The etch step (*O)3Si(OH) + HF(g) + H2O(g) → (*O)3SiF + H2O(g) + H2O(g) (HF replacing OH, with H2O as the proton's relay) on α-cristobalite SiO2(101) with 4.9 single Si-OH groups per nm² (surface area of 1.63 nm² per cell) was studied in transition-state theory on ωB97M-V//r2SCAN+rVV10 with a CCSD(T) cluster correction (remark: r2SCAN+rVV10 missed its lab check on barriers; a lower path may exist), where its log10 of the rate constant of crossing the barrier in s⁻¹ (from the adsorbed state, 25 °C) equals -5.4, its log10 of the rate constant of crossing the barrier in s⁻¹ (from the adsorbed state, 250 °C) equals 3.1 and its log10 of the rate constant of crossing the barrier in s⁻¹ (from the adsorbed state, 600 °C) equals 7.7.